{"formula": "zinc blende Al0.67Sc0.33N with Ti on 12.5% of the cation sites and compensating vacancies on 4.17% of the cation sites", "case": "stress-free, one quasi-random Al24Sc16Ti6N48 cell", "xc": "r²SCAN+rVV10", "remark": "not checked against measurements", "ΔE relative to wurtzite [meV per formula unit]": 150.4}
{"formula": "nickel monogermanide", "sg": "Pnma, #62", "case": "slip along [100] on the (010) plane, 1.72 Å gap between the atomic planes sheared past each other, unit cell with b < a < c", "xc": "r2SCAN", "remark": "not checked against measurements", "unstable stacking fault energy γ_usf with relaxation only normal to the slip plane [mJ/m²]": 1730, "fractional slip displacement at the energy maximum, relaxed only along the plane normal": 0.31, "theoretical shear strength from the maximum slope of the γ-surface slip path, with relaxation only perpendicular to the slip plane [GPa]": 16.37}
{"formula": "low-density a-InGaZnO₄ model with ρ = 5.53 g·cm⁻³", "case": "O atom (neighbours Ga at 1.88 Å (which has 4 O), Zn at 2.00 Å (4 O), In at 2.15 Å (6 O); 3.93 Å from the defect) at an O vacancy holding two H (charge 0; as two H on metals; the missing O was bonded to 1 Ga and 2 Zn; nearest metals Zn at 1.7 Å, Ga at 2.2 Å, Zn at 2.6 Å, Zn at 3.3 Å and Ga at 3.7 Å)", "xc": "LAK ΔSCF on r²SCAN geometries", "remark": "not checked against measurements; a learned potential made the glass; includes a lasting rearrangement of the glass", "O 1s chemical shift in binding energy, referenced to the average of all O sites in the defect-free film [eV]": -0.48}
{"formula": "an isolated pair of neutral Mg and Ba atoms", "case": "lowest electronic state found, spin-unrestricted", "xc": "scalar-relativistic r²SCAN", "expectation value of S² at a separation of 1.8 Å": 2.08, "expectation value of S² at a separation of 2 Å": 2.11, "expectation value of S² at a separation of 2.2 Å": 2.12, "expectation value of S² at a separation of 2.4 Å": 2.13, "expectation value of S² at a separation of 2.6 Å": 2.13, "expectation value of S² at a separation of 2.8 Å": 2.13}
{"formula": "the reaction Ir(cyclo[CCH2CH2CHCHCH2CH2CH])(EtCp)* → Ir(EtCp)* + cyclo[CCH2CH2CHCHCH2CH2CH]* on Si-terminated IrSi(011) (axes b < a < c)", "xc": "harmonic transition-state theory on optB88-vdW//rev-vdW-DF2", "remark": "the same calculation in rev-vdW-DF2 missed its lab check on barriers; the path may rise further; the barrier may be far too high, as the path may not begin at the reactant's lowest pose; only an estimate, as no saddle converged", "200 °C forward rate constant, log10(k/s⁻¹)": 1.0, "300 °C forward rate constant, log10(k/s⁻¹)": 3.5, "400 °C forward rate constant, log10(k/s⁻¹)": 5.2, "lg(k_rev/s⁻¹) at 300 °C, site-normalised, unit coverages": -2.7}
{"formula": "gas-phase reaction Zr(iPr)(NMe2)3 → Zr(NMe2)3 + iPr", "xc": "a collision-limit estimate on CCSD(T)//PBE0-D3(BJ)", "remark": "not checked against measurements", "upper-limit estimate of log10(k∞ / s⁻¹) at T = 200 °C": -10.3, "upper-limit estimate of log10(k∞ / s⁻¹) at T = 300 °C": -5.1, "upper-limit estimate of log10(k∞ / s⁻¹) at T = 400 °C": -1.4}
{"formula": "β-Si3N4", "sg": "P63/m", "case": "Zr on Si's site, charge -1, spin 1/2, about Cs symmetry, nucleus: Si with 4 N at 1.73 to 1.74 Å, 4.59 Å from the atom with the most spin", "xc": "HSE06", "remark": "the isotropic part lacks core polarization", "isotropic ²⁹Si hyperfine parameter A_iso [MHz]": -50.1, "²⁹Si dipolar hyperfine coupling T (A∥ = a_iso + 2T) [MHz]": -2.82}
{"formula": "the reaction Al(CH3CH(CH2)CH3)F* → AlF* + CH3CH(CH2)CH3* on Al-terminated Al3Ta(110)", "xc": "optB88-vdW//rev-vdW-DF2", "remark": "the same calculation in rev-vdW-DF2 missed its lab check; the saddle has no imaginary mode on a rigid slab", "Ea from the adsorbed reactant [eV]": 0.85}
{"formula": "the aqueous equilibrium [Ti(OH)4(H2O)2] + C4H4O4 ⇌ [TiO(C4H2O4)(H2O)3] + 2 H2O", "case": "ligand, in any protonation state: maleate", "xc": "ωB97M-V/SMD//B3LYP-D4 with 12 explicit outer waters plus a DLPNO-CCSD(T) correction found without them", "remark": "not checked against measurements, and ωB97M-V/SMD's mean absolute error on binding constants is 1.8 log units", "log K at 25 °C": 14.3}
{"formula": "dried a-SiO₂ slab with a free OH coverage of 1.4 nm⁻² and strained Si exposed at the surface", "case": "O atom (bonded to O and Si of the surface) of adsorbed atomic O, coverage = 0.69/nm2", "xc": "r²SCAN+rVV10", "remark": "one small patch, and a learned potential made the glass; the surface is metastable, as it has a lower form; a bond of the surface opens", "distance from O to the surface O atom it is bonded to [Å]": 1.49, "d(O–Si_surf) [Å]": 1.67, "z − z(top heavy atom of the adsorbate-free surface) [Å]": -0.1}
{"formula": "gas-phase dissociative ionization e⁻ + Ga(NMe2)3 → Ga(NMe2)2⁺ + NMe2 + 2 e⁻", "xc": "PBE0-D3(BJ)//ωB97X-D3(BJ)", "remark": "not checked against measurements", "minimum energy thermochemically required for the reaction at 0 K [eV]": 9.23}
{"formula": "clean W(110)", "case": "(2,4-dimethylpentadienyl)(ethylcyclopentadienyl)ruthenium adsorbed, 1.13 nm² periodic slab, gas held at 10 Pa", "xc": "transition-state theory on r²SCAN+rVV10", "remark": "crowded by its periodic images; the adsorbed molecule has a nearly broken bond", "log10 of the equilibrium fractional coverage by the intact molecule at 250 °C, ignoring reactions": 0.0}